Relaxed structures from a DFT study of Zr at the Σ3 (112)[1-10] symmetric tilt grain boundary in bcc W

They can include metastable forms and reference structures, such as a clean host or a free molecule. Learned potentials proposed many of the starting structures, and made any amorphous part.

A periodic cell (127 W and 1 Zr atoms), relaxed in r2SCAN:
128
Lattice="12.676 0 0 0 12.676 0 0 0 12.676" pbc="T T T"
Zr 0 0 -0.001
W 3.182 0 0
W 6.338 0 0
W 9.494 0.001 -0.001
W 0 3.183 0
W 3.175 3.176 -0.001
W 6.338 3.171 0
W 9.5 3.176 0
W 0 6.338 0
W 3.17 6.339 0
W 6.338 6.338 0
W 9.505 6.338 0
W 0 9.494 -0.001
W 3.175 9.501 -0.001
W 6.338 9.506 0
W 9.5 9.501 0
W 1.609 1.61 1.609
W 4.76 1.586 1.585
W 7.915 1.586 1.585
W 11.066 1.61 1.609
W 1.585 4.761 1.585
W 4.754 4.755 1.585
W 7.921 4.755 1.584
W 11.09 4.761 1.585
W 1.585 7.916 1.585
W 4.754 7.922 1.585
W 7.921 7.922 1.584
W 11.09 7.916 1.585
W 1.61 11.067 1.609
W 4.76 11.091 1.585
W 7.915 11.091 1.585
W 11.066 11.067 1.61
W 0 0.001 3.181
W 3.175 0.001 3.175
W 6.337 0 3.17
W 9.5 0 3.175
W 0 3.176 3.175
W 3.168 3.169 3.168
W 6.338 3.17 3.169
W 9.507 3.169 3.168
W 0 6.338 3.17
W 3.17 6.339 3.169
W 6.338 6.338 3.17
W 9.506 6.338 3.17
W 0 9.501 3.175
W 3.168 9.508 3.168
W 6.338 9.507 3.169
W 9.507 9.508 3.168
W 1.585 1.586 4.76
W 4.754 1.585 4.754
W 7.922 1.585 4.754
W 11.09 1.586 4.76
W 1.585 4.755 4.754
W 4.754 4.755 4.754
W 7.921 4.755 4.754
W 11.091 4.755 4.754
W 1.585 7.922 4.754
W 4.754 7.922 4.754
W 7.921 7.922 4.754
W 11.091 7.922 4.754
W 1.585 11.091 4.76
W 4.754 11.092 4.754
W 7.922 11.092 4.754
W 11.09 11.091 4.76
W 0 0 6.338
W 3.169 0 6.338
W 6.338 0 6.338
W 9.506 0.001 6.337
W 0 3.171 6.338
W 3.169 3.17 6.338
W 6.338 3.171 6.338
W 9.506 3.17 6.337
W 0 6.338 6.338
W 3.171 6.338 6.337
W 6.338 6.338 6.338
W 9.505 6.338 6.338
W 0 9.506 6.338
W 3.169 9.507 6.338
W 6.338 9.506 6.338
W 9.506 9.507 6.337
W 1.585 1.586 7.915
W 4.754 1.585 7.921
W 7.922 1.585 7.921
W 11.09 1.586 7.915
W 1.585 4.755 7.921
W 4.754 4.755 7.921
W 7.921 4.755 7.921
W 11.091 4.754 7.921
W 1.584 7.922 7.921
W 4.754 7.922 7.921
W 7.921 7.922 7.921
W 11.091 7.922 7.921
W 1.585 11.091 7.915
W 4.754 11.092 7.921
W 7.922 11.091 7.921
W 11.09 11.091 7.915
W 0 0 9.493
W 3.175 0.001 9.5
W 6.338 0.001 9.505
W 9.5 0.001 9.5
W 0 3.176 9.5
W 3.168 3.169 9.507
W 6.338 3.171 9.506
W 9.507 3.169 9.507
W 0 6.338 9.505
W 3.17 6.339 9.505
W 6.338 6.338 9.505
W 9.506 6.338 9.506
W 0 9.501 9.5
W 3.168 9.508 9.507
W 6.338 9.507 9.506
W 9.507 9.508 9.507
W 1.61 1.61 11.065
W 4.76 1.586 11.09
W 7.915 1.586 11.09
W 11.066 1.61 11.066
W 1.585 4.761 11.09
W 4.754 4.755 11.091
W 7.921 4.755 11.09
W 11.09 4.761 11.09
W 1.585 7.916 11.09
W 4.754 7.922 11.091
W 7.921 7.922 11.09
W 11.09 7.916 11.09
W 1.609 11.066 11.066
W 4.76 11.091 11.09
W 7.915 11.091 11.09
W 11.066 11.067 11.066

A periodic cell (128 W and 1 Zr atoms), relaxed in r2SCAN:
129
Lattice="12.676 0 0 0 12.676 0 0 0 12.676" pbc="T T T"
W 12.607 0.045 0.039
W 6.297 0.052 0.047
W 3.123 3.244 0.037
W 6.304 3.215 0.027
W 9.471 3.209 0.031
W 12.628 3.219 0.027
W 3.133 6.376 0.024
W 6.301 6.378 0.019
W 9.469 6.37 0.024
W 12.637 6.371 0.023
W 12.623 9.531 0.034
Zr 3.019 0.147 0.141
W 9.51 0.071 0.066
W 3.069 9.514 0.09
W 6.308 9.539 0.115
W 9.494 9.527 0.051
W 7.891 1.622 1.615
W 11.049 1.63 1.623
W 1.547 4.799 1.609
W 4.719 4.801 1.611
W 7.884 4.786 1.603
W 11.056 4.785 1.599
W 1.539 7.938 1.615
W 4.71 7.947 1.623
W 7.893 7.948 1.614
W 11.058 7.948 1.605
W 7.9 11.135 1.632
W 11.052 11.126 1.624
W 1.5 1.675 1.669
W 4.749 1.664 1.659
W 1.494 11.1 1.666
W 4.712 11.124 1.668
W 3.123 0.044 3.238
W 6.304 0.034 3.211
W 9.471 0.036 3.203
W 12.629 0.033 3.212
W 3.137 3.213 3.206
W 6.299 3.199 3.193
W 9.468 3.191 3.186
W 12.644 3.196 3.19
W 3.131 6.365 3.189
W 6.304 6.367 3.188
W 9.483 6.354 3.164
W 12.647 6.365 3.179
W 3.125 9.534 3.211
W 6.301 9.538 3.194
W 9.478 9.538 3.184
W 12.64 9.539 3.193
W 11.092 4.738 4.732
W 7.912 7.933 4.737
W 11.086 7.946 4.747
W 1.548 1.614 4.794
W 4.72 1.616 4.795
W 7.885 1.609 4.779
W 11.057 1.606 4.778
W 1.55 4.77 4.765
W 4.719 4.782 4.777
W 7.88 4.758 4.751
W 1.541 7.949 4.768
W 4.704 7.942 4.761
W 1.543 11.127 4.792
W 4.71 11.128 4.786
W 7.894 11.128 4.766
W 11.062 11.133 4.775
W 9.604 6.221 6.216
W 9.483 3.17 6.348
W 3.091 6.333 6.326
W 12.655 6.352 6.345
W 3.104 9.55 6.341
W 6.297 9.533 6.268
W 9.531 9.562 6.299
W 3.133 0.03 6.37
W 6.3 0.025 6.373
W 9.469 0.029 6.364
W 12.639 0.03 6.365
W 3.132 3.194 6.359
W 6.304 3.194 6.361
W 12.647 3.185 6.359
W 6.311 6.358 6.352
W 12.647 9.54 6.354
W 8.326 7.67 7.653
W 4.499 7.854 7.849
W 1.54 1.62 7.934
W 4.71 1.629 7.941
W 7.894 1.62 7.94
W 11.059 1.611 7.941
W 7.911 4.747 7.926
W 1.541 4.775 7.944
W 4.703 4.766 7.936
W 11.085 4.754 7.941
W 1.515 7.949 7.943
W 11.111 7.946 7.939
W 1.538 11.122 7.947
W 7.886 11.123 7.949
W 11.059 11.121 7.947
W 4.717 11.118 7.957
W 6.645 8.752 8.757
W 12.624 0.038 9.526
W 3.072 0.094 9.509
W 6.311 0.121 9.531
W 9.495 0.057 9.521
W 3.125 3.216 9.528
W 6.301 3.2 9.532
W 9.478 3.191 9.531
W 12.64 3.2 9.533
W 3.103 6.347 9.544
W 6.293 6.272 9.529
W 12.645 6.361 9.534
W 3.11 9.546 9.54
W 9.48 9.535 9.53
W 12.637 9.539 9.533
W 9.528 6.308 9.554
W 6.013 10.272 10.256
W 7.9 1.638 11.128
W 11.052 1.628 11.118
W 1.494 1.67 11.094
W 4.713 1.672 11.118
W 1.542 4.798 11.122
W 4.709 4.791 11.123
W 7.894 4.772 11.122
W 11.062 4.782 11.125
W 1.537 7.952 11.118
W 4.718 7.965 11.113
W 7.886 7.956 11.121
W 11.058 7.954 11.115
W 1.47 11.117 11.112
W 11.072 11.126 11.121
W 8.093 11.237 11.231
W 4.332 11.349 11.354

A periodic cell (119 W and 1 Zr atoms), relaxed in r2SCAN with the first 18 atoms held:
120
Lattice="8.9633 0 0 4.4816 8.2333 0 0 0 26.0521" pbc="T T T"
W 4.482 0.479 0
W 8.963 0.479 0
W 4.482 3.223 0
W 8.963 3.223 0
W 4.482 5.967 0
W 8.963 5.967 0
W 2.241 2.288 1.37
W 6.722 2.288 1.37
W 6.722 5.033 1.37
W 11.204 5.033 1.37
W 6.722 7.777 1.37
W 11.204 7.777 1.37
W 2.241 2.288 24.682
W 6.722 2.288 24.682
W 6.722 5.033 24.682
W 11.204 5.033 24.682
W 6.722 7.777 24.682
W 11.204 7.777 24.682
W 4.483 1.379 2.628
W 8.964 1.379 2.629
W 4.482 4.123 2.628
W 8.964 4.123 2.628
W 4.482 6.868 2.629
W 8.964 6.868 2.628
W 6.723 0.45 3.924
W 2.242 0.45 3.924
W 2.242 3.194 3.924
W 6.724 3.194 3.924
W 6.724 5.938 3.923
W 11.205 5.938 3.924
W 4.483 2.282 5.21
W 8.964 2.28 5.21
W 4.483 5.026 5.21
W 8.965 5.027 5.209
W 4.483 7.769 5.209
W 8.965 7.771 5.21
W 2.243 1.37 6.505
W 6.725 1.37 6.504
W 2.243 4.114 6.503
W 6.725 4.114 6.503
W 6.723 6.86 6.503
W 11.209 6.86 6.503
W 4.485 0.456 7.797
W 8.967 0.458 7.802
W 4.485 3.201 7.799
W 8.967 3.205 7.793
W 4.485 5.944 7.801
W 8.967 5.945 7.795
W 2.25 2.289 9.082
W 6.721 2.289 9.082
W 6.729 5.038 9.077
W 11.205 5.038 9.078
W 6.731 7.774 9.085
W 11.203 7.774 9.085
W 8.967 1.348 10.348
W 4.486 1.351 10.381
W 4.486 4.102 10.387
W 8.967 4.104 10.378
W 4.486 6.839 10.381
W 8.967 6.849 10.377
W 2.248 0.44 11.646
W 6.725 0.441 11.646
W 2.283 3.214 11.632
W 6.691 3.213 11.632
W 6.73 5.942 11.647
W 11.206 5.942 11.648
Zr 8.969 2.241 13.025
W 4.487 2.257 13.025
W 4.486 5.011 13.025
W 8.968 5.072 13.025
W 4.486 7.674 13.025
W 8.968 7.757 13.025
W 2.248 0.447 14.405
W 6.725 0.448 14.405
W 2.282 3.22 14.419
W 6.689 3.22 14.419
W 6.729 5.948 14.404
W 11.205 5.948 14.404
W 4.486 1.355 15.67
W 8.967 1.351 15.703
W 4.485 4.106 15.664
W 8.967 4.108 15.673
W 4.485 6.843 15.67
W 8.967 6.853 15.674
W 2.25 2.293 16.969
W 6.721 2.293 16.969
W 6.729 5.042 16.974
W 11.205 5.042 16.974
W 6.731 7.778 16.967
W 11.203 7.778 16.966
W 8.967 0.461 18.249
W 4.485 0.458 18.255
W 4.485 3.203 18.252
W 8.967 3.207 18.258
W 4.485 5.947 18.25
W 8.966 5.948 18.256
W 2.243 1.373 19.547
W 6.725 1.373 19.547
W 2.243 4.117 19.549
W 6.724 4.117 19.549
W 6.723 6.863 19.549
W 11.208 6.863 19.549
W 4.482 2.285 20.841
W 8.964 2.283 20.841
W 4.482 5.028 20.842
W 8.964 5.03 20.843
W 4.482 7.772 20.842
W 8.964 7.773 20.842
W 2.241 0.452 22.128
W 6.723 0.451 22.128
W 2.241 3.196 22.127
W 6.723 3.196 22.127
W 6.723 5.94 22.128
W 11.204 5.94 22.128
W 4.482 1.38 23.423
W 8.964 1.38 23.423
W 4.482 4.124 23.423
W 8.964 4.124 23.423
W 4.482 6.869 23.423
W 8.963 6.869 23.424

A periodic cell (119 W and 1 Zr atoms), relaxed in r2SCAN with the first 18 atoms held:
120
Lattice="8.9633 0 0 4.4816 8.2333 0 0 0 26.0521" pbc="T T T"
W 4.482 0.479 0
W 8.963 0.479 0
W 4.482 3.223 0
W 8.963 3.223 0
W 4.482 5.967 0
W 8.963 5.967 0
W 2.241 2.288 1.37
W 6.722 2.288 1.37
W 6.722 5.033 1.37
W 11.204 5.033 1.37
W 6.722 7.777 1.37
W 11.204 7.777 1.37
W 2.241 2.288 24.682
W 6.722 2.288 24.682
W 6.722 5.033 24.682
W 11.204 5.033 24.682
W 6.722 7.777 24.682
W 11.204 7.777 24.682
W 4.483 1.381 2.629
W 8.964 1.382 2.629
W 4.482 4.126 2.628
W 8.964 4.126 2.628
W 4.482 6.871 2.628
W 8.964 6.871 2.628
W 2.242 0.453 3.928
W 6.723 0.455 3.925
W 2.242 3.2 3.924
W 6.724 3.2 3.926
W 6.723 5.943 3.925
W 11.205 5.943 3.926
W 4.482 2.289 5.21
W 8.964 2.289 5.21
W 4.485 5.036 5.211
W 8.963 5.036 5.21
W 4.482 7.778 5.212
W 8.965 7.778 5.212
W 2.243 1.381 6.5
W 6.724 1.378 6.506
W 2.243 4.121 6.503
W 6.724 4.12 6.508
W 6.725 6.87 6.512
W 11.206 6.867 6.503
W 4.489 0.468 7.797
W 8.962 0.468 7.797
W 4.483 3.216 7.793
W 8.968 3.217 7.793
W 4.481 5.951 7.797
W 8.97 5.952 7.797
W 2.244 2.302 9.093
W 6.726 2.299 9.092
W 6.726 5.041 9.087
W 11.207 5.052 9.079
W 6.725 7.777 9.063
W 11.208 7.781 9.086
W 4.518 1.389 10.369
W 8.935 1.389 10.369
W 4.487 4.12 10.381
W 8.966 4.12 10.38
W 4.487 6.861 10.39
W 8.965 6.861 10.39
W 2.245 3.295 11.644
W 11.209 5.959 11.641
Zr 2.246 0.507 11.716
W 6.727 0.476 11.654
W 6.728 3.229 11.655
W 6.727 5.907 11.654
W 4.51 2.269 13.043
W 8.944 2.269 13.043
W 4.482 5.009 13.039
W 8.971 5.009 13.039
W 4.42 7.74 13.063
W 9.035 7.741 13.064
W 6.726 0.443 14.415
W 2.245 3.158 14.388
W 6.726 3.193 14.399
W 11.208 5.915 14.407
W 6.726 5.951 14.391
W 2.245 0.429 14.482
W 4.495 1.355 15.679
W 8.957 1.355 15.679
W 4.486 4.097 15.668
W 8.966 4.096 15.668
W 4.477 6.832 15.678
W 8.975 6.831 15.679
W 2.244 2.29 16.971
W 6.726 2.283 16.964
W 6.726 5.025 16.964
W 11.208 5.018 16.966
W 6.726 7.771 16.966
W 11.207 7.765 16.971
W 4.486 0.451 18.256
W 8.965 0.451 18.256
W 4.485 3.195 18.254
W 8.966 3.195 18.254
W 4.487 5.94 18.253
W 8.964 5.94 18.253
W 2.243 1.363 19.547
W 6.724 1.364 19.547
W 2.243 4.111 19.548
W 6.724 4.108 19.545
W 11.206 6.851 19.547
W 6.724 6.852 19.552
W 4.482 2.279 20.842
W 8.964 2.279 20.842
W 4.481 5.022 20.843
W 8.964 5.022 20.843
W 4.481 7.767 20.844
W 8.964 7.767 20.844
W 2.241 0.448 22.129
W 6.722 0.447 22.127
W 2.241 3.19 22.128
W 6.722 3.191 22.127
W 6.723 5.936 22.126
W 11.204 5.936 22.128
W 4.482 1.378 23.424
W 8.963 1.378 23.424
W 4.482 4.123 23.423
W 8.963 4.122 23.423
W 4.481 6.867 23.423
W 8.963 6.867 23.424

A periodic cell (119 W and 1 Zr atoms), relaxed in r2SCAN with the first 18 atoms held:
120
Lattice="8.9633 0 0 4.4816 8.2333 0 0 0 26.0521" pbc="T T T"
W 4.482 0.479 0
W 8.963 0.479 0
W 4.482 3.223 0
W 8.963 3.223 0
W 4.482 5.967 0
W 8.963 5.967 0
W 2.241 2.288 1.37
W 6.722 2.288 1.37
W 6.722 5.033 1.37
W 11.204 5.033 1.37
W 6.722 7.777 1.37
W 11.204 7.777 1.37
W 2.241 2.288 24.682
W 6.722 2.288 24.682
W 6.722 5.033 24.682
W 11.204 5.033 24.682
W 6.722 7.777 24.682
W 11.204 7.777 24.682
W 4.482 1.378 2.63
W 8.964 1.376 2.631
W 4.483 4.122 2.63
W 8.964 4.123 2.628
W 4.482 6.865 2.629
W 8.964 6.867 2.629
W 2.242 0.447 3.927
W 6.724 0.447 3.927
W 2.242 3.192 3.925
W 6.723 3.192 3.925
W 6.722 5.938 3.925
W 11.207 5.938 3.925
W 4.483 2.277 5.213
W 8.965 2.281 5.205
W 4.483 5.02 5.216
W 8.965 5.022 5.208
W 4.483 7.768 5.218
W 8.965 7.765 5.211
W 2.249 1.365 6.504
W 6.719 1.364 6.505
W 2.242 4.111 6.501
W 6.726 4.112 6.501
W 6.729 6.848 6.505
W 11.202 6.848 6.505
W 4.485 0.439 7.8
W 8.966 0.437 7.764
W 4.485 3.194 7.807
W 8.966 3.198 7.797
W 4.485 5.932 7.802
W 8.967 5.938 7.797
W 2.28 2.292 9.077
W 6.691 2.293 9.077
W 6.726 5.026 9.09
W 11.208 5.025 9.09
W 6.734 7.761 9.093
W 11.2 7.761 9.092
Zr 8.967 1.347 10.404
W 4.486 1.354 10.395
W 4.486 4.107 10.4
W 8.967 4.134 10.391
W 4.486 6.798 10.394
W 8.967 6.828 10.389
W 2.286 0.426 11.69
W 6.687 0.425 11.69
W 2.255 3.201 11.668
W 6.72 3.201 11.667
W 6.728 5.931 11.667
W 11.209 5.931 11.667
W 4.487 2.276 13.045
W 4.487 5.012 13.046
W 8.968 5.014 13.039
W 8.969 7.757 13.026
W 8.969 2.285 13.076
W 4.487 7.754 13.05
W 2.243 0.471 14.421
W 6.729 0.472 14.421
W 2.249 3.214 14.415
W 6.723 3.215 14.415
W 6.729 5.958 14.407
W 11.207 5.958 14.407
W 4.486 1.372 15.67
W 8.967 1.375 15.682
W 4.486 4.119 15.671
W 8.968 4.122 15.674
W 4.486 6.864 15.671
W 8.968 6.864 15.67
W 2.245 2.305 16.969
W 6.726 2.306 16.969
W 6.726 5.049 16.967
W 11.209 5.049 16.967
W 6.726 7.791 16.967
W 11.208 7.791 16.968
W 4.485 0.468 18.252
W 8.967 0.469 18.254
W 4.485 3.212 18.253
W 8.967 3.214 18.255
W 4.485 5.957 18.252
W 8.967 5.957 18.254
W 2.243 1.379 19.549
W 6.724 1.379 19.549
W 6.725 4.124 19.548
W 11.206 4.124 19.548
W 6.725 6.868 19.548
W 11.206 6.868 19.548
W 4.482 2.29 20.842
W 8.964 2.29 20.842
W 4.483 5.034 20.842
W 8.964 5.035 20.842
W 4.482 7.778 20.843
W 8.964 7.779 20.842
W 2.241 0.455 22.128
W 6.723 0.455 22.128
W 2.241 3.199 22.128
W 6.723 3.199 22.128
W 6.723 5.944 22.127
W 11.205 5.944 22.127
W 4.482 1.382 23.423
W 8.963 1.382 23.424
W 4.482 4.127 23.423
W 8.963 4.127 23.423
W 4.482 6.871 23.423
W 8.963 6.871 23.423

A slab (119 W and 1 Zr atoms), relaxed in r2SCAN with the first 18 atoms held:
120
Lattice="8.9633 0 0 4.4816 8.2333 0 0 0 37.33" pbc="T T F"
W 2.239 2.252 17.942
W 6.721 2.252 17.942
W 6.721 4.997 17.942
W 11.203 4.997 17.942
W 6.721 7.741 17.942
W 11.203 7.741 17.942
W 4.48 0.487 19.323
W 8.961 0.487 19.323
W 4.48 3.231 19.323
W 8.962 3.231 19.323
W 4.48 5.976 19.323
W 8.962 5.976 19.323
W 2.239 2.33 20.679
W 6.721 2.33 20.679
W 6.721 5.074 20.679
W 11.203 5.074 20.679
W 6.721 7.819 20.679
W 11.203 7.819 20.679
W 4.489 2.188 6.503
W 8.971 2.188 6.503
W 4.489 4.932 6.504
W 8.971 4.932 6.504
W 4.489 7.676 6.504
W 8.971 7.677 6.504
W 2.247 0.42 7.601
W 6.729 0.42 7.601
W 2.247 3.164 7.601
W 6.729 3.164 7.601
W 6.729 5.909 7.601
W 11.211 5.909 7.601
W 4.487 1.376 8.912
W 8.969 1.376 8.912
W 4.487 4.121 8.912
W 8.969 4.121 8.912
W 4.487 6.865 8.912
W 8.969 6.865 8.912
W 2.244 2.276 10.196
W 6.726 2.276 10.196
W 6.726 5.02 10.196
W 11.208 5.02 10.196
W 6.726 7.764 10.196
W 11.208 7.764 10.196
W 4.485 0.435 11.521
W 8.966 0.435 11.521
W 4.485 3.179 11.521
W 8.966 3.179 11.521
W 4.485 5.924 11.521
W 8.966 5.924 11.521
W 2.243 1.34 12.796
W 6.724 1.34 12.796
W 2.243 4.085 12.796
W 6.724 4.085 12.796
W 6.724 6.829 12.796
W 11.206 6.829 12.796
W 4.482 2.265 14.096
W 8.964 2.264 14.096
W 4.482 5.009 14.096
W 8.964 5.009 14.095
W 4.483 7.753 14.095
W 8.964 7.753 14.095
W 2.241 0.425 15.376
W 6.723 0.426 15.376
W 2.241 3.17 15.376
W 6.723 3.17 15.376
W 6.723 5.914 15.376
W 11.204 5.914 15.376
W 4.481 1.354 16.684
W 8.963 1.354 16.685
W 4.481 4.098 16.684
W 8.963 4.098 16.684
W 4.481 6.843 16.684
W 8.963 6.843 16.684
W 4.481 1.415 21.955
W 8.963 1.415 21.955
W 4.481 4.16 21.953
W 8.963 4.16 21.953
W 4.481 6.905 21.953
W 8.963 6.905 21.953
W 6.722 0.494 23.248
W 2.241 3.24 23.249
W 6.722 3.239 23.249
W 6.721 5.983 23.247
W 11.203 5.982 23.25
W 2.24 0.491 23.254
W 4.48 2.316 24.533
W 8.964 2.316 24.534
W 4.484 5.066 24.534
W 8.96 5.065 24.534
W 4.483 7.806 24.538
W 8.961 7.806 24.537
W 2.241 1.414 25.816
W 6.722 1.408 25.815
W 11.204 4.15 25.819
W 6.722 4.154 25.814
W 6.723 6.904 25.837
W 11.204 6.899 25.811
W 4.479 0.504 27.133
W 8.967 0.504 27.133
W 4.475 3.251 27.13
W 8.971 3.251 27.129
W 4.477 5.99 27.133
W 8.969 5.991 27.133
W 6.724 2.344 28.413
W 6.724 5.082 28.414
W 11.205 5.099 28.415
W 6.723 7.834 28.422
W 11.205 7.833 28.416
W 2.242 2.322 28.455
W 4.512 1.416 29.72
W 8.936 1.416 29.719
W 4.474 4.146 29.727
W 8.974 4.146 29.727
W 4.504 6.892 29.723
W 8.944 6.893 29.724
W 6.726 0.404 30.828
W 6.724 3.141 30.831
W 2.243 3.236 30.827
W 6.724 5.813 30.82
W 11.206 5.936 30.825
Zr 2.243 0.385 31.182

A slab (120 W and 1 Zr atoms), relaxed in r2SCAN with the first 18 atoms held:
121
Lattice="8.9633 0 0 4.4816 8.2333 0 0 0 37.33" pbc="T T F"
W 2.239 2.252 17.942
W 6.721 2.252 17.942
W 6.721 4.997 17.942
W 11.203 4.997 17.942
W 6.721 7.741 17.942
W 11.203 7.741 17.942
W 4.48 0.487 19.323
W 8.961 0.487 19.323
W 4.48 3.231 19.323
W 8.962 3.231 19.323
W 4.48 5.976 19.323
W 8.962 5.976 19.323
W 2.239 2.33 20.679
W 6.721 2.33 20.679
W 6.721 5.074 20.679
W 11.203 5.074 20.679
W 6.721 7.819 20.679
W 11.203 7.819 20.679
W 4.49 2.187 6.504
W 8.971 2.187 6.504
W 4.49 4.932 6.504
W 8.971 4.932 6.504
W 4.49 7.676 6.504
W 8.971 7.676 6.504
W 2.248 0.419 7.602
W 6.729 0.419 7.602
W 2.248 3.164 7.602
W 6.729 3.164 7.602
W 6.729 5.908 7.602
W 11.211 5.908 7.602
W 4.487 1.376 8.913
W 8.969 1.376 8.913
W 4.487 4.12 8.913
W 8.969 4.12 8.913
W 4.487 6.865 8.913
W 8.969 6.865 8.913
W 2.245 2.276 10.197
W 6.726 2.276 10.196
W 6.726 5.02 10.197
W 11.208 5.02 10.197
W 6.726 7.764 10.196
W 11.208 7.764 10.196
W 4.485 0.435 11.521
W 8.967 0.435 11.521
W 4.485 3.179 11.521
W 8.967 3.179 11.521
W 4.485 5.923 11.521
W 8.967 5.924 11.521
W 2.243 1.34 12.796
W 6.724 1.34 12.797
W 2.243 4.085 12.796
W 6.725 4.085 12.796
W 6.725 6.829 12.796
W 11.206 6.829 12.796
W 4.483 2.265 14.096
W 8.964 2.265 14.096
W 4.483 5.009 14.096
W 8.964 5.009 14.096
W 4.483 7.753 14.096
W 8.964 7.753 14.096
W 2.241 0.426 15.376
W 6.723 0.426 15.375
W 2.241 3.17 15.376
W 6.723 3.17 15.376
W 6.723 5.914 15.376
W 11.205 5.914 15.376
W 4.481 1.354 16.685
W 8.963 1.354 16.684
W 4.481 4.098 16.684
W 8.963 4.098 16.685
W 4.481 6.843 16.684
W 8.963 6.843 16.684
W 4.481 1.415 21.954
W 8.962 1.414 21.952
W 4.481 4.158 21.953
W 8.962 4.159 21.953
W 4.481 6.903 21.952
W 8.962 6.905 21.954
W 2.239 3.239 23.249
W 6.721 3.239 23.249
W 6.72 5.982 23.245
W 11.204 5.982 23.246
W 2.238 0.493 23.25
W 6.722 0.493 23.25
W 4.48 2.315 24.538
W 8.962 2.319 24.537
W 4.48 5.062 24.538
W 8.962 5.061 24.534
W 4.48 7.805 24.535
W 8.961 7.804 24.536
W 2.242 1.411 25.816
W 6.72 1.411 25.815
W 6.724 4.155 25.819
W 11.201 4.155 25.819
W 6.728 6.899 25.824
W 11.197 6.898 25.824
W 4.481 0.5 27.143
W 8.963 0.499 27.118
W 4.481 3.247 27.139
W 8.963 3.253 27.128
W 4.481 5.987 27.136
W 8.963 5.991 27.137
W 2.244 2.347 28.415
W 6.718 2.348 28.415
W 6.719 5.097 28.427
W 11.206 5.097 28.427
W 6.723 7.829 28.415
W 11.202 7.83 28.415
W 4.481 1.379 29.74
W 8.963 1.369 29.683
W 4.482 6.878 29.736
W 8.962 6.888 29.745
W 4.484 4.141 29.751
W 8.962 4.149 29.774
W 6.721 5.921 30.848
W 11.206 5.921 30.846
W 2.206 0.45 30.852
W 6.759 0.449 30.85
W 2.258 3.176 30.864
W 6.707 3.175 30.866
Zr 8.966 2.378 32.23

A slab (119 W and 1 Zr atoms), relaxed in r2SCAN with the first 18 atoms held:
120
Lattice="8.9633 0 0 4.4816 8.2333 0 0 0 37.33" pbc="T T F"
W 2.239 2.252 17.942
W 6.721 2.252 17.942
W 6.721 4.997 17.942
W 11.203 4.997 17.942
W 6.721 7.741 17.942
W 11.203 7.741 17.942
W 4.48 0.487 19.323
W 8.961 0.487 19.323
W 4.48 3.231 19.323
W 8.962 3.231 19.323
W 4.48 5.976 19.323
W 8.962 5.976 19.323
W 2.239 2.33 20.679
W 6.721 2.33 20.679
W 6.721 5.074 20.679
W 11.203 5.074 20.679
W 6.721 7.819 20.679
W 11.203 7.819 20.679
Zr 8.969 2.154 6.152
W 4.488 2.175 6.505
W 4.488 4.911 6.503
W 8.97 5.006 6.507
W 4.487 7.583 6.514
W 8.97 7.706 6.509
W 2.225 0.428 7.613
W 6.749 0.428 7.613
W 2.276 3.184 7.616
W 6.699 3.184 7.617
W 6.738 5.915 7.609
W 11.2 5.914 7.609
W 4.486 1.369 8.919
W 8.967 1.368 8.915
W 4.486 4.114 8.923
W 8.967 4.091 8.881
W 4.486 6.851 8.922
W 8.967 6.867 8.92
W 2.241 2.272 10.201
W 6.728 2.272 10.201
W 6.732 5.019 10.204
W 11.2 5.019 10.204
W 6.73 7.759 10.2
W 11.202 7.758 10.2
W 4.484 0.433 11.525
W 8.966 0.439 11.498
W 4.484 3.175 11.521
W 8.966 3.183 11.52
W 4.484 5.922 11.522
W 8.966 5.918 11.517
W 2.24 1.341 12.795
W 6.726 1.341 12.794
W 2.241 4.084 12.798
W 6.725 4.084 12.798
W 6.721 6.833 12.797
W 11.208 6.834 12.797
W 4.482 2.264 14.097
W 8.963 2.261 14.091
W 4.482 5.008 14.096
W 8.964 5.009 14.096
W 4.482 7.752 14.097
W 8.963 7.752 14.095
W 2.241 0.426 15.377
W 6.722 0.426 15.377
W 2.24 3.169 15.376
W 6.722 3.169 15.376
W 6.723 5.914 15.378
W 11.203 5.913 15.378
W 4.481 1.353 16.684
W 8.963 1.354 16.684
W 4.481 4.098 16.686
W 8.962 4.097 16.684
W 4.481 6.843 16.683
W 8.963 6.842 16.685
W 4.481 1.416 21.954
W 8.963 1.416 21.955
W 4.481 4.16 21.954
W 8.963 4.16 21.954
W 4.481 6.905 21.954
W 8.963 6.904 21.954
W 2.24 0.494 23.248
W 6.722 0.494 23.248
W 2.24 3.239 23.249
W 6.722 3.239 23.248
W 6.722 5.983 23.248
W 11.204 5.983 23.248
W 4.481 2.316 24.535
W 8.963 2.316 24.535
W 4.481 5.061 24.535
W 8.963 5.06 24.535
W 4.481 7.805 24.535
W 8.963 7.805 24.535
W 2.241 1.41 25.814
W 6.723 1.41 25.814
W 6.722 4.155 25.814
W 11.204 4.155 25.814
W 6.722 6.899 25.814
W 11.204 6.899 25.814
W 4.482 0.506 27.137
W 8.964 0.506 27.137
W 4.482 3.251 27.137
W 8.963 3.251 27.137
W 4.482 5.995 27.137
W 8.964 5.995 27.137
W 2.242 2.35 28.422
W 6.723 2.35 28.422
W 6.723 5.095 28.422
W 11.205 5.095 28.422
W 6.723 7.839 28.422
W 11.205 7.839 28.422
W 4.483 1.395 29.734
W 8.965 1.395 29.734
W 4.483 4.139 29.734
W 8.965 4.139 29.734
W 4.483 6.883 29.734
W 8.965 6.883 29.734
W 2.243 0.416 30.829
W 6.724 0.416 30.829
W 2.243 3.161 30.829
W 6.724 3.161 30.829
W 6.724 5.905 30.829
W 11.206 5.905 30.829
